First-principles data

Crystal & Space group & Case & Functional & Remark & Result \\
\hline
e + InH(NH$_{2}$)$_{2}$ → NH$_{2}$ + InH(NH$_{2}$)+ + 2e (dissociative ionization, gas phase) & - & - & PBE0-D3(BJ)//ωB97X-D3(BJ) & not checked against measurements; a structure keeps a stray imaginary mode & thermochemical threshold energy at 0 K 9.67 eV \\
clean Mo(110) & - & H2O adsorbed on a full inhibitor layer of butanal (bound by butanal → C4H7O* + ½ H2; 5.9 per nm²), 1.54 nm² cell, gas at 10 Pa & transition-state theory on rev-vdW-DF2//r2SCAN+rVV10 & r2SCAN+rVV10 missed its lab check on layers' densities and losses; the reference surface relaxed to a lower form & log10 of the equilibrium fractional coverage by the intact molecule, ignoring reactions (250 °C) -10.5 \\
Br(ads) on bare W(110), atomic adsorption & - & coverage 0.88 per nm² & RPBE & - & shortest bond from adsorbate Br to surface W 2.67 Å \\
wurtzite AlN with Ca on 8.33% of the cation sites and Si on 8.33% of the cation sites & - & (0001) film at 0% biaxial strain, one quasi-random Al40Ca4Si4N48 cell & GGA-PBEsol & the same calculation in HSE06 missed its lab check & theoretical band gap (counting any defect levels) 2.96 eV \\
zinc blende GaAs & - & complex of a Zr-on-Ga substitution and a Ga vacancy ($\mathrm{Zr_{Ga}}$–$\mathrm{V_{Ga}}$), in the lowest form on its migration path & HSE06 & a rival form or path lies close; the same calculation in r2SCAN missed its lab check & lowest principal value of the elastic dipole (positive if it expands the crystal) (charge -2, Fermi level at the valence band top) -7.6 eV; middle principal value of the elastic dipole (positive if it expands the crystal) (charge -2, Fermi level at the valence band top) -3.8 eV; highest principal value of the elastic dipole (positive if it expands the crystal) (charge -2, Fermi level at the valence band top) -1.9 eV \\
single gas-phase pair of neutral As and Lu atoms & - & lowest electronic state found, spin-unrestricted & scalar-relativistic r2SCAN & spin-contaminated, so the true ground state's may differ & net number of unpaired spins (1.5 Å apart) 0.00; net number of unpaired spins (1.6 Å apart) 0.00 \\
gaseous IrFCl3 & - & name: trichlorofluoroiridium & ωB97M-V//ωB97X-D3(BJ) & - & change in the anion's energy on relaxing from the neutral's geometry -0.17 eV \\
OH-terminated amorphous SiO$_{2}$ (4.1 OH nm⁻²) & - & reaction O-[C3H9Si]* + MoO2Cl2 → O-MoO2Cl* + [C3H9Si]Cl at a full inhibitor layer of (diethylamino)trimethylsilane (bound by SiMe3(NEt2) + H* → SiC3H9* + C4H11N; 2.8 per nm²), less one molecule per cell,, 1.45 nm² cell, gas at 10 Pa & transition-state theory on optB88-vdW//r2SCAN+rVV10 & not checked against measurements; one patch of a glass that a learned potential made; the slab has a lower form; with estimated vibrations & log10 of the net rate per site in s⁻¹, ignoring competing reactions (250 °C) -9.0; log10 of the net rate per site in s⁻¹, ignoring competing reactions (400 °C) -7.1; log10 of the net rate per site in s⁻¹, ignoring competing reactions (550 °C) -5.8 \\
amorphous In-Ga-Zn-O (In:Ga:Zn = 1:2:1) & - & In atom (bonded to 5 O; 2.56 Å from the defect) at interstitial H (charge +1; as a hydroxyl; nearest metals Ga at 2.4 Å, In at 2.6 Å, In at 2.7 Å, In at 2.9 Å and In at 3.0 Å) & r²SCAN & such values missed their lab check, which had only other elements; a learned potential made the glass & quadrupole coupling C_Q of ¹¹⁵In -276 MHz; field-gradient asymmetry η 0.53 \\
zinc blende InAs & F$\bar{4}$3m, No. 216 & Ca-on-In substitution ($\mathrm{Ca_{In}}$), charge -1 & r²SCAN & the host's gap nearly or wholly closes in this functional & stretching force constant between Ca and As (the 4 nearest As) 4.6 eV/Å² \\
single Pb atom on freestanding 1H-TaS$_{2}$ monolayer with an S divacancy formed by removing the top and bottom S atoms of one column & - & - & RPBE on rev-vdW-DF2 geometries & not checked against measurements & barrier to pass through the sheet from where it lands 2.98 eV \\
LuCuSb2 & P4/nmm & r2SCAN structure & HSE06 + Boltzmann transport with a constant relaxation time & the same calculation in r2SCAN missed its lab check on Hall coefficients for a constant mean free path; the mean Hall coefficient's sign depends on the scattering that is assumed; so anisotropic that a polycrystal's value can lie far from the mean & ordinary weak-field Hall coefficient at 295 K (negative if electron-like) (field along a) -5.93 ×10⁻¹⁰ m³/C; ordinary weak-field Hall coefficient at 295 K (negative if electron-like) (field along c) 0.543 ×10⁻¹⁰ m³/C; ordinary weak-field Hall coefficient at 295 K (negative if electron-like) (averaged over directions) -3.77 ×10⁻¹⁰ m³/C \\
gas-phase dissociative electron attachment e⁻ + SiEtCl2 → SiEtCl⁻ + Cl & - & - & ωB97M-V//ωB97X-D3(BJ) & not checked against measurements & thermochemical threshold energy at 0 K 2.50 eV \\
single gas-phase pair of neutral V and Y atoms & - & lowest electronic state found, the interaction energy over the bare nuclei's repulsion & scalar-relativistic r2SCAN & not checked against measurements & screening function (0.6 Å apart) 0.0403; screening function (0.7 Å apart) 0.0281; screening function (0.8 Å apart) 0.0191 \\
the gas-phase dissociation i-C3F7OCH3 → (CF3)2CFOCH2 + H & - & parent molecule: heptafluoroisopropyl methyl ether & PBE0-D3(BJ)//ωB97X-D3(BJ) & not checked against measurements & bond dissociation energy at 0 K 4.08 eV \\
the gas-phase dissociative ionization e⁻ + BH3(OMe2) → BH3⁺ + Me2O + 2 e⁻ & - & - & PBE0-D3(BJ)//ωB97X-D3(BJ) & not checked against measurements & thermochemical threshold energy at 0 K 12.56 eV \\
β-ZrSi & Cmcm & - & r2SCAN + spin-orbit coupling & not checked against measurements & squared Drude plasma energy (along a) 11.1 eV²; squared Drude plasma energy (along b) 12.5 eV²; squared Drude plasma energy (along c) 15.5 eV² \\
a bilayer of α-In2Se3 (fourfold side down) on α-In2Se3 (fourfold side up) midway between AcBbA BcCaB and AcBbA CaAbC stacking & - & at -4% biaxial strain, sites lettered from the bottom, anions in capitals & LDA & not checked against measurements; a layer's own planes slip at some shifts, so it may keep its form only by symmetry & energy relative to AcBbA BcCaB stacking 16.08 meV per unit cell; interlayer spacing between the facing atomic planes 3.095 Å \\
OH-terminated amorphous Al$_{2}$O$_{3}$ (7.2 OH nm⁻²) & - & reaction O-H* + HfCl4 → O-HfCl3* + HCl at a full inhibitor layer of butylphosphonic acid (bound by BuPO3H2 + OH* → PC4H10O3* + H2O; 5.4 per nm²), less one molecule per cell,, 1.11 nm² cell & r2SCAN+rVV10 & not checked against measurements; one patch of a glass that a learned potential made; the reference layer relaxed to a lower form; the slab has a lower form & reaction energy (from the separated reactants to the separated products) 0.22 eV \\
SiF$_{2}$N(CH$_{3}$)$_{2}$* → N(CH$_{3}$)$_{2}$* + SiF$_{2}$* on Si-terminated PtSi(011) (b < a < c) & - & - & r2SCAN+rVV10//rev-vdW-DF2 & not checked against measurements & reaction energy (each species adsorbed separately) 0.31 eV \\
O_i in a-In-Ga-Zn-O (In:Ga:Zn = 2:1:3) & - & at a site where it rests at charge 0 as a peroxide ion, with O bonded to In at 2.15 Å, In at 2.27 Å, and O bonded to Zn at 1.93 Å, Zn at 2.07 Å, Fermi level at the conduction band minimum, against ½O2 & HISS & a learned potential made the glass; not checked against measurements, and a related check on crystals missed; a single hole may be bound too weakly; one site in one model & formation energy (charge -1) 0.13 eV \\
gaseous CH2C(OH)CHCO & - & - & PBE0-D3(BJ) & - & C-H distance 1.08 Å; shortest C-C distance 1.320 Å; longest C-C distance 1.45 Å; shortest C-O distance 1.150 Å; longest C-O distance 1.36 Å; O-H distance 0.96 Å \\
gas-phase oxidative-addition pathway from PtCl2(CO) + HCl to PtHCl3(CO) & - & - & ωB97M-V//ωB97X-D3(BJ) & this method missed its lab check on activation energies & activation enthalpy at 298 K (from separated reactants, singlet path) 15.1 kJ/mol \\
β-Si$_{3}$N$_{4}$(0001) slab capped with 6.0 NH$_{2}$/nm² and 6.0 NH/nm² & - & etch step (*N)2(*NH)SiBr + HF(g) + H2O(g) → (*N)2(*NH)SiF + HBr(g) + H2O(g) (HF replacing Br, with H2O as the proton's relay), 1.50 nm² cell & r2SCAN+rVV10 & the saddle covers only part of the step & zero-point correction to the activation barrier (from the adsorbed state) -0.02 eV; zero-point correction to the transition-state energy (relative to the separated reactants) 0.14 eV \\